Simulation summary

Crystal & Symmetry & Case & Method & Result & observed \\
\hline
Fe₂Pt₃Pd₃ & P4mm, tetragonal & ε_biax = -0.75% in the (001) plane & PBE & density of states within about 0.2 eV of the Fermi level 1.027 states/eV per atom; spin polarisation near the Fermi level -40.34 %; largest spin moment on one atom 3.272 μB; energy relative to the unstrained cell 1.289 meV/atom; mean in-plane stress, positive in tension -1.804 GPa & - \\
15R-zinc(II) sulfide & - & - & LDA & computed smallest direct gap 2.456 eV & ZnS (β, zincblende, F-43m): band gap 3.84 eV \\
Sr2ZrHfO6 & P4mm & - & SevenNet-l3i5 (machine-learned potential) & bulk modulus 145 GPa & - \\
Mg₅ZnO₆ & C2/m, monoclinic & strained +1.5% in shear between [001] and [010] & rigid-ion Morse (force field) & energy relative to the unstrained cell 0.632 meV/atom; shear stress 1.430 GPa & - \\
copper(II) oxide & P4₂/mmc, tetragonal & ε_biax = -4.5% in the (001) plane & r2SCAN & computed band gap 0.00 eV & - \\
Zn₂VO₄ & Imma, orthorhombic & - & PBE+U & largest spin moment on one atom 1.010 μB & - \\
ordered Hf₀.₂₅Zr₀.₇₅O₂ & Pmm2, orthorhombic & - & PET-MAD-S 1.6 (machine-learned potential) & volume 11.3 Å³/atom & - \\
BaSr₂Ti₃O₉ & P4/mmm, tetragonal & under uniaxial strain of -1.5% in the [110] direction & PBEsol & mean electron mass 0.54 m_e & - \\